Computed values

* (11-20) Ni2Ru5 surface (space group R-3m), 5.3 Å film: r2SCAN meta-GGA surface energy 2.77 J m-2
* (100) N2ScTi2 surface (space group Immm), 9.3 Å film: DFT-LDA (remark: doubtful: it includes the strain energy of another functional's geometry) surface energy 2.89 J m-2
* (001) MoW6 surface (space group Fmmm), 15.6 Å film: AM05 (remark: doubtful: it includes the strain energy of another functional's geometry) surface energy 3.75 J m-2
* ScAg8Zn2 (space group C2/m), (110) surface, 7.9 Å film: DFT (PBEsol) surface energy 1.36 J m-2
* Pd2AuGa2 (space group P4/mbm), (100) surface, 7.1 Å film: PET-OMat-S (machine-learned potential) surface energy 1.08 J m-2
* (010) La6PSb5 surface (space group C2/m), 6.8 Å film: DFT (PBEsol) surface energy 1.04 J m-2
* La2PtSi2 (space group C2/m), (010) surface, 6.4 Å film: TM (remark: doubtful: it includes the strain energy of another functional's geometry) surface energy 1.54 J m-2
* (100) CoInTi2 surface (space group C2/m), 12.3 Å film: r²SCAN+rVV10 surface energy 1.96 J m-2